* Ba3NaSbO6 in R-3c: r²SCAN+U, scaled to measurement energy of Mn⁴⁺'s ²E line from r2SCAN+U 1.87 eV
* lithium indium molybdate in C2/c: r²SCAN+U, scaled to measurement energy of Mn⁴⁺'s ²E line from r2SCAN+U 1.79 eV